Calculated properties

We ran PBEsol on a BaPd2Sn2(100) slab (P4/nmm) (7.1 Å thick film) and found that its WF is 3.55 eV.
When the (001) surface of Au8Sn (I4/mmm) (6.1 Å film) is calculated with HSE12, the theoretical E_gap is 0.00 eV.
When a BaSn2Te3(010) slab (P-1) (14.0 Å thick film) is calculated with LDA (remark: doubtful: it includes the strain energy of another functional's geometry), the γ_surf is 0.42 J/m².
We ran r2SCAN on a WMoC(100) slab (Pca2_1) (12.1 Å thick film) and found that its γ_surf is 3.14 J/m².
When a MgRuNiGa(110) slab (F-43m) (8.4 Å thick film) is calculated with optB86b-vdW (remark: doubtful: it includes the strain energy of another functional's geometry), the γ_surf is 1.80 J/m².
When SrY4Rh5 (P4/mmm) is calculated with PBEsol, the bulk modulus is 102 GPa.
We ran AM05 on Mn_{V} in TiVO3 (R3c) (1 out of 8) and found that its net spin magnetization integrated over the cell is 2 μB and its maximum atom-resolved spin moment is 4.192 μB.
When a 2D form of ordered Hf0.25Zr0.75Se2 (R-3m) (number of layers: 1) is calculated with rVV10, the ionization potential (IP) is 5.73 eV.
We ran PET-OMat-S+D3(BJ) (machine-learned potential) on a BaAgBiTe3(010) slab (P2_1/m) (4.5 Å thick film) and found that its γ_surf is 0.49 J/m².
We ran PBEsol on a (100)-oriented film of Li5CuO4 (roughly 10 angstroms thick, using the ordered phase's crystallographic axes) and found that its theoretical E_gap is 1.06 eV.
We ran HSE06 on Sc2CrSbO8 (Cmmm) and found that its theoretical width of the largest electronic gap close to EF is 1.585 eV, its theoretical HOMO-LUMO energy gap ΔEHL is 1.585 eV and its maximum atom-resolved spin moment is 1.110 μB.
When LaMoO4 (C2/c) is calculated with PET-OMat-S (machine-learned potential), the G_VRH is 52.99 GPa, the isotropic Young's modulus in the Voigt–Reuss–Hill (VRH) scheme is 138.9 GPa, the Poisson's ratio from the Hill-averaged bulk and shear moduli is 0.310, the polycrystalline longitudinal sound velocity is 5.702 km s⁻¹, the polycrystalline transverse sound velocity is 2.991 km s⁻¹ and the Debye temperature from elastic constants is 413.6 K.
We ran r2SCAN on In3GaTeS3 (Pm) and found that its cell length a is 4.898 angstrom, its length of lattice vector b is 4.003 angstrom, its c is 10.68 angstrom and its β angle of the conventional unit cell is 90.81 degrees.
When a neutral Sn vacancy in SnGe10Si (P3m1) (48-atom cell, from the pure elements) is calculated with rev-vdW-DF2 (remark: doubtful: it includes the strain energy of another functional's geometry), the defect formation energy is 0.41 eV.
When Ge_{Te} (q = 0) (site 8 of 8) in Ge2Bi3SbTe8 (P1) (28-site supercell, all Δμ = 0 relative to the elemental phases) is calculated with r2SCAN (remark: doubtful: it includes the strain energy of another functional's geometry), the defect formation energy is 2.00 eV.
We ran LDA on Sb_{Te} (next to 1 Be) in BeCd4Te5 (Cm) (1 out of 15) (remark: doubtful: it includes the strain energy of another functional's geometry) and found that its substitution energy is 1.45 eV.
We ran rSCAN on BiSbSeTe2 (R3m) and found that its electron effective mass m* is 0.13 mₑ.
We ran r²SCAN+rVV10 on Ge_{C} in Ti3SiCN (P-3m1) (1 out of 8) and found that its density of states N(E) averaged over approximately EF ± 0.4 eV is 0.363 states/eV per atom.
We ran PBEsol+DMFT on Ag substituting for Ni in L10 NiPt (P4/mmm) (12.5% Ag) and found that its largest long-lived d-shell local moment in the paramagnetic state is 0.393 μB and its largest equal-time local magnetic moment of any d shell is 1.072 μB.
When Sn_{I} (site 1 of 2) in RbAuI4O12 (C2) (1 out of 8) is calculated with r2SCAN (remark: doubtful: it includes the strain energy of another functional's geometry), the substitution energy is -1.06 eV.
We ran HSE06 on a Mn2AlO6(10-10) slab (P-31m) (12.2 Å thick film) (remark: doubtful) and found that its electron affinity (EA) is 6.61 eV.
When W_{Pd} in fcc palladium (1 out of 27) is calculated with rMS-RPBEl, the density of states N(E) averaged over approximately EF ± 0.4 eV is 1.355 states/eV per atom.
We ran PBEsol on CoNiGe (P-62m) and found that its cell volume per atom is 11.4 A^3/atom.
We ran rMS-RPBEl on an ordered ScSe0.8S0.2(100) slab (I4/m) (8.5 Å thick film) (remark: doubtful: it includes the strain energy of another functional's geometry) and found that its γ_surf is 0.60 J/m².